First-principles data

According to r2SCAN+rVV10, monoclinic La4IrNSe2 (space group P2/m) has a CIELAB lightness of 61, a CIELAB a* (+ red, − green) of -1, a yellowness (b*) of -10 and a CIELAB chroma of 10.